HSE06 gives a titanium dopant on a scandium site (site 3 of 4) in YSc$_{7}$N$_{8}$ [Pmmm] (on 1 of 14 sublattice sites) a substitution energy E$_{sub}$ of 0.65 eV.

HSE06 gives a neutral hafnium vacancy (site 4 of 4) in Hf$_{4}$CN$_{3}$ [C2/m] (48-atom supercell, referenced to the pure elements) (remark: doubtful: it includes the strain energy of another functional's geometry) a formation energy E$_{f}$ of 5.35 eV.

r2SCAN+rVV10 gives MnPdTe$_{2}$ [R3m] a mean density of states in a window of roughly ±0.4 eV centred on E$_{F}$ of 0.483 states/eV per atom, a spin polarisation in the vicinity of the Fermi level of 25.76 % and a largest atomic spin magnetic moment of 4.103 μ_B.

HSE06 gives a neutral iridium antisite on the aluminum site in Ir$_{3}$InAl$_{2}$ [P4/mmm] (24-atom supercell, referenced to the pure elements) (remark: doubtful: it includes the strain energy of another functional's geometry) a formation energy E$_{f}$ of 3.84 eV.

PET-OMat-S (machine-learned potential) predicts that the (110) Ta$_{2}$WCu surface [P4/mmm] (film 9.2 angstroms in thickness) has a surface formation energy of 2.47 J m⁻².

r²SCAN gives a bismuth dopant on a sulfur site (site 2 of 2) in TaW$_{3}$S$_{2}$Se$_{6}$ [P3m1] (on 1 of 6 sublattice sites) (remark: doubtful: it includes the strain energy of another functional's geometry) a substitution energy E$_{sub}$ of 2.79 eV.

HSE06 gives FeSc$_{2}$Ge$_{2}$ [Immm] a mean density of states in a window of roughly ±0.4 eV centred on E$_{F}$ of 0.396 states/eV per atom, a spin polarisation in the vicinity of the Fermi level of 22.81 % and a largest atomic spin magnetic moment of 2.784 μ_B.

HSE06 gives Pt$_{3}$Ag$_{2}$Cu$_{2}$ [P$\bar{1}$] a mean density of states in a window of roughly ±0.4 eV centred on E$_{F}$ of 0.404 states/eV per atom.

LDA gives a two-dimensional crystal of TiSnSe$_{4}$ [C2/m] (layer number N = 1) (remark: doubtful: it includes the strain energy of another functional's geometry) an E$_{f}$ of -0.58 eV atom⁻¹.

r²SCAN predicts that a barium dopant on a rubidium site in Rb$_{2}$Ag$_{2}$ZrSe$_{2}$Te$_{2}$ [C2] (on 1 of 8 sublattice sites) (remark: doubtful: the moment doesn't fit the electron count, so bands are partly filled on this k-mesh) has a M$_{tot}$ per cell of 0.750 μ_B and a largest atomic spin magnetic moment of 0.210 μ_B.

PBEsol predicts that a cadmium dopant on a thallium site in Li$_{2}$Tl [Cmcm] (on 1 of 12 sublattice sites) has a substitution energy E$_{sub}$ of 0.18 eV.

SevenNet-0 (machine-learned potential) gives the (11-20) surface of CaCuAs [P-6m2] (4.1 Å film) a surface formation energy of 0.91 J m⁻².

r²SCAN predicts that the (100) Ca$_{3}$RhCu surface [Pmmn] (film 12.6 angstroms in thickness) (remark: doubtful) has a mean density of states in a window of roughly ±0.2 eV centred on E$_{F}$ of 0.557 states/eV per atom.

MS-B86bl predicts that the (11$\bar{2}$0) SrAuAs surface [P$\bar{6}$m2] (film 6.6 angstroms in thickness) has a mean density of states in a window of roughly ±0.2 eV centred on E$_{F}$ of 0.195 states/eV per atom.

optB88-vdW predicts that the (11$\bar{2}$0) PbSnSe$_{2}$ surface [R$\bar{3}$m] (film 8.5 angstroms in thickness) (remark: doubtful: it includes the strain energy of another functional's geometry) has a surface formation energy of 0.38 J m⁻².

HSE06 predicts that CdHgSSe [P3m1] has a calculated largest E$_{g}$ near the Fermi energy of 0.695 eV and a calculated HOMO-LUMO energy gap ΔE$_{HL}$ of 0.695 eV.

WC predicts that V$_{2}$MoWO$_{10}$ [P$\bar{4}$] (remark: doubtful) has a largest atomic spin magnetic moment of 0.450 μ_B.

HSE06 predicts that ZrPtS$_{3}$Te [P3m1] has a calculated largest E$_{g}$ near the Fermi energy of 0.573 eV and a calculated HOMO-LUMO energy gap ΔE$_{HL}$ of 0.573 eV.

PBEsol gives CuGe$_{2}$As$_{3}$ [Cc] (remark: without LO-TO splitting) an ω$_{max}$(Γ) of 271 cm⁻¹.

r²SCAN gives neutral interstitial barium in BaSr$_{3}$Pd [I4mm] (periodic cell with 25 atoms) a mean density of states in a window of roughly ±0.4 eV centred on E$_{F}$ of 0.828 states/eV per atom.

HSE06 gives a hafnium dopant on a tantalum site in Y$_{3}$TaO$_{7}$ [Cmcm] (on 1 of 4 sublattice sites) (remark: doubtful: it includes the strain energy of another functional's geometry) a substitution energy E$_{sub}$ of 1.45 eV.

MACE-MPA-0 (machine-learned potential) predicts that a neutral sulfur antisite on the tellurium site (site 1 of 2) in Y$_{8}$As$_{3}$Te$_{4}$S [R$\bar{3}$m] (32-atom supercell, referenced to the pure elements) has a formation energy E$_{f}$ of -0.49 eV.

PBEsol+SOC predicts that the (10$\bar{1}$0) IrNi surface [R$\bar{3}$m] (film 5.3 angstroms in thickness) has an E$_{vac}$ − E$_{F}$ of 5.13 eV.

PET-OMat-S (machine-learned potential) predicts that the (110) surface of Ti2FeIr [P4/mmm] (4.2 Å film) has a surface formation energy of 2.05 J m⁻².

LDA gives the (11$\bar{2}$0) Ti$_{2}$WMoC$_{4}$ surface [R3m] (film 4.6 angstroms in thickness) a calculated bandgap energy of 0.00 eV.

r²SCAN predicts that AgCu4 [P4/nmm] has a mean density of states in a window of roughly ±0.4 eV centred on E$_{F}$ of 0.291 states/eV per atom.

r²SCAN gives In$_{5}$GaAl$_{2}$As$_{8}$ [Amm2] a hole effective mass m$_{h}$* harmonically averaged over directions of 0.115 m_0 and an energy relative to the composition-weighted average of In$_{3}$AlAs$_{4}$ and Ga$_{3}$AlAs$_{4}$ in their I$\bar{4}$2m forms of 11.70 meV/atom.

MACE-MPA-0 (machine-learned potential) gives Ti$_{2}$TaMn [P4/mmm] an E$_{f}$ of -0.11 eV atom⁻¹.

r2SCAN+SOC predicts that a tantalum dopant on a titanium site (3-fold site) in Hf$_{2}$Ti$_{3}$Al$_{2}$C$_{3}$ [R$\bar{3}$m] (on 1 of 12 sublattice sites) (remark: doubtful: it includes the strain energy of another functional's geometry) has a substitution energy E$_{sub}$ of 0.11 eV.

optB88-vdW gives a niobium dopant on a titanium site in SrTiSn$_{3}$ [P6$_{3}$/mmc] (on 1 of 6 sublattice sites) a mean density of states in a window of roughly ±0.4 eV centred on E$_{F}$ of 0.582 states/eV per atom.

HSE06 gives a neutral phosphorus vacancy (site 1 of 3) in Ga$_{2}$Al$_{3}$N$_{2}$P$_{3}$ [P1] (30-atom supercell, referenced to the pure elements) (remark: doubtful: it includes the strain energy of another functional's geometry) a formation energy E$_{f}$ of 3.26 eV.

BEEF-vdW predicts that the (10$\bar{1}$0) V$_{2}$ZnN surface [P6$_{3}$/mmc] (film 5.0 angstroms in thickness) has an E$_{vac}$ − E$_{F}$ of 4.21 eV.